Computed values

We ran PET-OMAD-S (machine-learned potential) on ScH<sub>2</sub>Cl (P6/mmm) and found that its Voigt–Reuss–Hill shear modulus is 30.04 GPa, its VRH Young's modulus is 79.36 GPa, its c<sub>11</sub> is 143.8 GPa, its c<sub>12</sub> is 52.00 GPa, its c<sub>13</sub> is -3.34 GPa and its c<sub>33</sub> is 299.0 GPa.
When CrMoN<sub>2</sub> (P-3m1) is calculated with MACE-MPA-0 (machine-learned potential), the Voigt–Reuss–Hill shear modulus is 175.6 GPa, the VRH Young's modulus is 455.7 GPa, the c<sub>11</sub> is 575.6 GPa, the c<sub>12</sub> is 224.1 GPa, the c<sub>13</sub> is 278.5 GPa and the c<sub>33</sub> is 696.9 GPa.